DFT results

When an O vacancy near the interface of ZrO2/SiO2 on the (001) surface of Si (1.0 Å into the amorphous ZrO2 from interface 3, the second interface of SiO2 with ZrO2, at a site bonded to 1 Si + 2 Zr) is calculated with DFT-HSE06 (remark: one site in one model; shallow levels aren't counted), the equilibrium charge state for any Fermi level position in the Si gap is 0.00 e.